Simulation summary

Calculations on the bound Br–vacancy pair, with the vacancy on the Ti site, in tetragonal TiAl (P4/mmm, tetragonal) (Br next to 4 Ti and 8 Al) with DFT-r2SCAN (remark: run without spin, though r2SCAN would give the crystal moments) yield a Br vibrational energy ħω (lowest of three modes, frozen host lattice) of 14 meV, a Br vibrational energy ħω (middle of three modes, frozen host lattice) of 16 meV and a highest Br vibrational frequency ħω in the rigid-lattice approximation of 16 meV.